According to r²SCAN, a C dopant on a N site (CN) (next to 5 Ti and 1 Zr) in Ti4Zr3HfN4 (Pm) (1 of 8 replaced) has a lattice parameter a of 5.187 Å, a lattice parameter b of 3.180 Å, a unit-cell parameter c of 10.35 Å, an average distance from the impurity site to the 6 nearest atoms of 2.180 Å and a ΔV/V (per-atom volumes) of 0.771 %. At the r2SCAN+D3(BJ) level, a Sb dopant on a Se site (SbSe) (site 3 of 4) in MoWTi2Se8 (Imm2) (1 of 16 replaced) shows a lattice parameter a of 3.358 Å, a lattice parameter b of 26.35 Å, a unit-cell parameter c of 5.817 Å, an average distance from the impurity site to the 3 nearest atoms of 2.903 Å and a ΔV/V (per-atom volumes) of 1.029 %. According to HSE06, Ni6PtPd3 (Pm) (remark: doubtful: it includes the strain energy of another functional's geometry) has an E_mix (ref. Pt2Ni3 and Pd2Ni3, both Pm) of 2.701 meV per atom. According to MACE-MPA-0 (machine-learned potential), In2ZnAg4 (C2/m) has a G_VRH of 16.17 GPa, a VRH Young's modulus of 44.49 GPa, a Voigt-Reuss-Hill Poisson ratio ν_VRH of 0.375, a longitudinal wave velocity of the polycrystalline aggregate of 3.074 km/s, an aggregate shear-wave velocity VS of 1.373 km/s and a Debye temperature from elastic constants of 169.7 K. According to r²SCAN, alpha-Hf(0001) surface (t_film = 7.5 Å) has a specific surface energy of 2.03 J m-2. According to r²SCAN, RbCsH2BrCl3 (C2) has a K0 of 13 GPa. At the LDA level, a neutral native S interstitial (S(i)) in W3NbS7Se (P3m1) (36-atom supercell, referenced to the pure elements) (remark: doubtful: it includes the strain energy of another functional's geometry) shows a ΔEf of 1.21 eV. At the vdW-DF3-opt1 level, a neutral native Ag interstitial (Ag(i)) in AgRbCsSb (P21/m) (supercell size: 32 atoms) shows a computed energy separation between the highest filled and lowest empty states of 0.000 eV. According to LDA, a thin film exposing the (10-10) face of MnTiBa2Se6 (thickness ≈ 12 Å) (remark: not the ground state; doubtful) has a workfunction of 4.29 eV. According to vdW-DF-C09, a neutral Ta-on-Zr antisite defect (TaZr) (site 3 of 3) in WTaZr3C5 (Cm) (30-atom supercell, referenced to the pure elements) (remark: doubtful: it includes the strain energy of another functional's geometry) has a ΔEf of 0.55 eV. According to r²SCAN, AlB2-type VB2 (P6/mmm) has a density of states within about 0.4 eV of the Fermi energy of 0.372 states/eV per atom. According to r²SCAN, Sc3As2Te (P63/mmc) has a lattice parameter a of 3.954 Å and a unit-cell parameter c of 19.53 Å. According to r2SCAN+D3(BJ), an Y dopant on a La site (YLa) in InLaOSe2 (Aem2) (1 of 8 replaced) has a substitutional energy of 0.23 eV. At the MS1 level, a neutral Mo vacancy (Vac(Mo)) in NbMo2VO8 (Cmmm) (supercell size: 24 atoms) (remark: not the ground state) shows a density of states within about 0.4 eV of the Fermi energy of 0.256 states/eV per atom, a spin polarisation in the vicinity of the Fermi level of 54.47 %, a M_tot per cell of 4 μB and a largest local magnetic moment (spin contribution) of 1.755 μB. At the HSE06 level, GaIn3SbAs3 (Pm) shows an electron effective mass m* of 0.04 m_e. At the PBEsol level, a neutral native C interstitial (C(i)) in Ta2WTi2C5 (R3m) (40-atom supercell, referenced to the pure elements) shows a ΔEf of 5.01 eV. At the SCAN level, Mo2CrPdN (P4/mmm) (remark: doubtful) shows a density of states within about 0.4 eV of the Fermi energy of 0.731 states/eV per atom, a spin polarisation in the vicinity of the Fermi level of 1.07 % and a largest local magnetic moment (spin contribution) of 2.505 μB. According to HSE06, a Si dopant on a Sn site (SiSn) in stannite SnCdCu2Se4 (I-42m) (with 20% silicon) has a computed energy separation between the highest filled and lowest empty states of 0.771 eV. At the r²SCAN level, Mg2BaAs2(100) surface (I4/mmm) (t_film = 8.6 Å) shows an E_vac − E_VBM of 4.02 eV. At the SCAN+rVV10 level, the (10-10) surface of InSbTe2 (R-3m) (7.7 Å film) shows a computed minimum vertical band gap of 0.441 eV. According to PBEsol, PdEuGe3(100) surface (I4mm) (t_film = 4.4 Å) has a workfunction of 4.38 eV. According to r2SCAN+D3(BJ)-ATM, Bi2Ga2Pt4ZrHf3 (C2) has a ΔHf of -0.94 eV/atom. According to r²SCAN, Ge2PN3 (P21) has an electron effective mass m* of 0.57 m_e. At the r²SCAN level, an O dopant on a N site (ON) (next to 6 Hf) in ZrHf3CN2 (R3m) (1 of 8 replaced) shows a density of states within about 0.4 eV of the Fermi energy of 0.442 states/eV per atom. According to HSE06+D3, a 2D sheet of AsSe2 (C2/m) (number of layers: 1) has an energy of cleavage of 0.25 J m-2. At the vdW-DF2 level, a neutral native La interstitial (La(i)) in Al3ZnAg4La2 (C222) (30-atom supercell, referenced to the pure elements) (remark: doubtful: it includes the strain energy of another functional's geometry) shows a ΔEf of 4.92 eV. At the WC level, B2AsP (Pmc21) (remark: doubtful: it includes the strain energy of another functional's geometry) shows an E_mix (ref. BP and BAs, both P63mc) of 7.823 meV per atom. At the HSE06 level, AlPd2Sr (R-3m) shows a density of states within about 0.2 eV of the Fermi energy of 0.374 states/eV per atom and an average band velocity magnitude at EF of 7.911 10⁵ m/s. According to PBEsol, PbO2 (Pnnm) has a lattice parameter a of 4.982 Å, a lattice parameter b of 5.010 Å, a unit-cell parameter c of 3.409 Å, a calculated density of 9.335 g/cm³, a mean nearest-neighbour distance of 2.175 Å and a smallest interatomic separation of 2.175 Å. When PbO2 (plattnerite, P42/mnm) is measured, the density is 9.375 g/cm³ (given as specific gravity). At the PBEsol level, a neutral Se vacancy (VSe) (site 1 of 4) in a sheet of TaHf3Se8 (36-atom supercell, referenced to the pure elements) shows a ΔEf of 2.81 eV. At the HSE06 level, Au7In2Ga2 (C2/m) shows a ΔHf of -0.15 eV/atom. At the HSE12s level, the (101) surface of Au2In (I4/mcm) (9.1 Å film) shows a computed bandgap of 0.00 eV.